r²SCAN run on Th2LaLiN4 (Cmcm, no. 63) finished: ΔHf = -1.56 eV/atom
r²SCAN run on Zr5Ge4 (P6_3/mcm, no. 193) finished: V/N = 19.1 A^3/atom
r²SCAN run on Al3RuHf3Si2 (P-62m, no. 189) finished: Drude plasma energy ħΩ_p = 2.99 eV, vF,rms = 3.20 ×10⁵ m/s, product of resistivity and mean free path = 21.3 ×10⁻¹⁶ Ω m², lowest free-carrier plasma energy = 2.94 eV, maximum Drude plasma frequency = 3.01 eV, resistivity–mean free path product along the best axis = 17.2 ×10⁻¹⁶ Ω m²
r²SCAN run on Au2Cu8Pt (Immm, no. 71) finished: density of states at the Fermi level = 0.30 per eV per atom